Calculated properties

| crystal | space group | case | functional | remark | result |
|---|---|---|---|---|---|
| the reaction Ni(CH2CHCH2)(Cp)* → Ni(CH2CHCH2)* + (Cp)* on Ni/Si-terminated NiSi(111) precovered with 2.6 H per nm² | - | 1.16 nm² cell | rev-vdW-DF2 | this method missed its lab check on clean surfaces' barriers; the barrier may be too high, as the path starts above the reactants' lowest state; the layer rearranges into a higher form than its reference, and a lower one may exist; the clean surface was searched harder than the layer; DFT didn't follow the whole path; the clean surface's value is doubtful | transition-state destabilization relative to the clean surface, both energies referenced to the gas (positive = less stable) 0.90 eV |
| hexagonal GaN | - | H–Al complex (H_i–Al_Ga), total magnetic moment 1 μB for q = 0 and 0 μB for q = -1 | DD-r2SCAN | one charge is never the lowest (negative U); the pair isn't bound at some charges; such values missed their lab check | structural relaxation energy of the q = 0 state from the atomic positions of the q = -1 state 0.98 eV; S_HR in charge state 0, from the geometry of charge state -1 22; effective phonon frequency ħΩ for charge state 0 in the 0/-1 configuration coordinate diagram 42 meV; structural relaxation energy of the q = -1 state from the atomic positions of the q = 0 state 1.19 eV; S_HR in charge state -1, from the geometry of charge state 0 23; effective phonon frequency ħΩ for charge state -1 in the 0/-1 configuration coordinate diagram 49 meV |
| HfO2 | Pca21 | C on O's site next to Zr on Hf's site, charge -1, spin 1/2, on the O site with 4 Hf at a mean 2.18 Å, about C1 symmetry, nucleus: O with 3 Hf at 2.14 to 2.22 Å and 1 Zr at 2.27 Å, 2.53 Å from the atom with the most spin | r2SCAN on HSE06 geometries | this charge is never the stable one; the electron may be partly the host's own; in a test radical the isotropic part was over 25% off the all-electron value | a_iso(¹⁷O) -28.1 MHz; anisotropic part b of the ¹⁷O hyperfine interaction (A∥ = a_iso + 2b) -9.17 MHz |
| adsorbate-free AlN(11-20) | - | reaction Zn(C2H5)2(g) → ZnC2H5* + C2H5* (dissociative adsorption; ZnC2H5 goes to the N atom and C2H5 to the Al atom) at two bonded surface atoms (bare Al and bare N), periodic cell with a 1.07 nm² cross section | r2SCAN+rVV10 | its k-points omit Γ, so the gap may be too wide | highest occupied level of the slab relative to the vacuum level before the reaction -6.06 eV; slab ε_LUMO referenced to the vacuum level (before reaction) -2.03 eV |